First-principles data

r²SCAN run on Mg4Bi6O13 [Amm2] finished: average high-frequency dielectric constant = 4.835, orientationally averaged refractive index in the long-wavelength limit = 2.199
LDA run on ordered InAs0.25Sb0.75 [R3m, No. 160] finished: electronic DOS in a window of about ±0.2 eV centered on the Fermi energy = 0.045 states/eV per atom
OFR2 run on Nb2Ga3Pd3 [C222] finished: formation enthalpy = -0.29 eV/atom
r²SCAN+rVV10 run on Pb6HgSe7 (lead mercury selenide) [I4/mmm, No. 139] finished: formation enthalpy = -0.58 eV/atom
mBJ run on AuAlS2 (gold aluminum sulfide) [R-3m, No. 166] (remark: doubtful) finished: directionally averaged hole effective mass (harmonic mean) = 1.657 m₀
HSE06 run on Sc2SiAl [Pmma, No. 51], on the lattice of Sc2GaAl finished: electronic DOS in a window of about ±0.2 eV centered on the Fermi energy = 0.577 states/eV per atom
LDA run on CaInO2I [C2/m] finished: isotropic aggregate V_S = 2.004 km/s, θ_D^el = 248.3 K
EAM (force field) run on D022 TaAl3 [I4/mmm, No. 139], -1.5% biaxial strain in the (100) plane finished: E_strain = -1.957 meV atom⁻¹, mean biaxial stress (tension positive) = 1.319 GPa
LDA run on intermetallic TaRhAl [Imma, No. 74] (remark: doubtful: it includes the strain energy of another functional's geometry) finished: formation enthalpy = -0.55 eV/atom
r²SCAN run on intermetallic Rh2PdZn3 [P4/mmm, No. 123], +1% biaxial strain in the (100) plane, other dimensions held (remark: without LO-TO splitting) finished: maximum zone-center phonon frequency (no LO-TO splitting) = 217 cm⁻¹
HSE12 run on LaPtSi (lanthanum platinum silicide) [I4_1md, No. 109] finished: electronic DOS in a window of about ±0.2 eV centered on the Fermi energy = 0.432 states/eV per atom
GGA-PBEsol run on BiVO4 [I41/amd], on the lattice of YVO4 finished: calculated bandgap energy = 2.12 eV
HSE06 run on 3R delafossite YCuO2, +1% uniaxial strain along [11-20] finished: calculated bandgap energy = 3.88 eV [measured: unstrained YCuO2 (phase not stated): optical gap 3.5 eV]
GGA-PBEsol run on LiIrSe2 (lithium iridium selenide) [R-3m, No. 166], +1.5% biaxial strain in the (11-20) plane (remark: without LO-TO splitting) finished: maximum zone-center phonon frequency (no LO-TO splitting) = 215 cm⁻¹
r²SCAN run on Ga3AlP2As2 [Pmm2, No. 25], at 0.5 GPa finished: cell length a = 3.928 Å, lattice parameter b = 3.928 Å, lattice constant c = 11.09 Å, crystallographic density D_x = 4.347 g cm⁻³, average nearest-neighbour interatomic distance = 2.390 Å, smallest first-neighbour distance of gallium = 2.375 Å
r²SCAN+D3(BJ)-ATM run on Li3Sc3Ag3Al2Ga [Imm2, No. 44], -1% biaxial strain in the (001) plane finished: mean atomic volume = 16.3 Å³ per atom
GW (G0W0@HSE06) run on 6H-SiC [P63mc], +0.8% biaxial strain in the (0001) plane finished: calculated bandgap energy = 3.13 eV [measured: unstrained SiC (6H, P63mc): band gap 2.86 eV (298 K, indirect)]
TM run on Mg3Zn2Se2Te3 [R3m, No. 160] finished: calculated bandgap energy = 1.12 eV
SCAN run on Zr2PdSb3 [P-4m2], +3% biaxial strain in the (001) plane finished: electronic DOS in a window of about ±0.2 eV centered on the Fermi energy = 0.526 states/eV per atom, E_strain = 20.36 meV atom⁻¹, mean biaxial stress (tension positive) = 4.771 GPa
WC run on Ba4N2HCl [R-3m], on the lattice of Sr4N2HCl finished: calculated bandgap energy = 0.40 eV
r²SCAN run on intermetallic Hf4MoPd [P4/mmm, No. 123] finished: crystallographic density D_x = 13.18 g cm⁻³, average nearest-neighbour interatomic distance = 2.859 Å, cell length a = 3.347 Å, lattice constant c = 10.31 Å, average of the 14 shortest interatomic distances from the Hf site = 3.131 Å
r²SCAN run on KNa2InCl6 (potassium sodium indium chloride) [R-3, No. 148] finished: minimum optical phonon frequency ω_min at the Γ point (imaginary modes negative) = 65.82 cm⁻¹, average high-frequency dielectric constant = 2.510, orientationally averaged refractive index in the long-wavelength limit = 1.584, optical birefringence (extraordinary minus ordinary) = 0.033
HSE06 run on Al4PAs2Sb [P-42m] finished: calculated bandgap energy = 1.26 eV
MS2 run on L12 CrPt3 [Pm-3m], +2.25% biaxial strain in the (110) plane, other dimensions held finished: calculated bandgap energy = 0.00 eV
BLYP run on Rb2SeCl4I2 [I4/mmm, No. 139] finished: mean atomic volume = 38.9 Å³ per atom
PET-OMAD-S (machine-learned potential) run on Si3CGe2 [I-4m2, No. 119], -2.4% uniaxial strain along [110] (remark: without LO-TO splitting) finished: maximum zone-center phonon frequency (no LO-TO splitting) = 581 cm⁻¹
r²SCAN+D3(BJ) run on BaN6 (barium nitride) [Fddd, No. 70] finished: minimum optical phonon frequency ω_min at the Γ point (imaginary modes negative) = 41.82 cm⁻¹, average high-frequency dielectric constant = 2.887, orientationally averaged refractive index in the long-wavelength limit = 1.699
LDA run on BaCdS2O8 [R-3, No. 148] finished: electron effective mass m* = 0.61 m₀
HSE06 run on TiPtSi (titanium platinum silicide) [F-43m, No. 216], -0.5% biaxial strain in the (001) plane finished: calculated min. direct gap = 2.636 eV
GGA-PBEsol run on KNa3Pt2H4 (potassium sodium platinum hydride) [P-4m2, No. 115] finished: formation enthalpy = -0.23 eV/atom
LAK run on BaCd2 [Fd-3m] finished: formation enthalpy = -0.31 eV/atom
HSEsol run on intermetallic TiCoAgCu [P4mm, No. 99], at 4 GPa finished: calculated bandgap energy = 0.00 eV